Computed values

## monoclinic zirconium(IV) oxide, Al–N defect pair (Al_Zr–N_O), charge +3, spin 1/2, on the O site with 3 Zr at a mean 2.09 Å, about C1 symmetry, nucleus: Al with 4 O at 1.81 to 1.89 Å and 1 N at 1.92 Å, part of the defect, 1.92 Å from the atom with the most spin
HSE06 results
remark: the isotropic part lacks core polarization
smallest-magnitude principal value of the ²⁷Al hyperfine tensor: 13.6 MHz
aluminum-27 A-tensor principal value ranked second by magnitude: 14.3 MHz
principal ²⁷Al hyperfine coupling of largest magnitude: 25.9 MHz

## alpha-aluminum(III) oxide in R-3c, La–Cu defect pair (La_Al–Cu_i), charge +3, spin 1, about C1 symmetry, nucleus: Al with 6 O at 1.80 to 1.98 Å and 1 Cu at 2.27 Å, 2.27 Å from the atom with the most spin
HSE06 results
remark: the isotropic part lacks core polarization
smallest-magnitude principal value of the ²⁷Al hyperfine tensor: -4.80 MHz
aluminum-27 A-tensor principal value ranked second by magnitude: -6.64 MHz
principal ²⁷Al hyperfine coupling of largest magnitude: -6.72 MHz

## AlN (aluminium nitride), Hf–vacancy defect pair (Hf_Al–V_Al), charge -1, spin 1/2, about C1 symmetry, nucleus: Al with 4 N at 1.87 to 1.89 Å, 1.89 Å from the atom with the most spin
HSE06 results
remark: the isotropic part lacks core polarization
smallest-magnitude principal value of the ²⁷Al hyperfine tensor: -23.3 MHz
aluminum-27 A-tensor principal value ranked second by magnitude: -26.8 MHz
principal ²⁷Al hyperfine coupling of largest magnitude: -27.3 MHz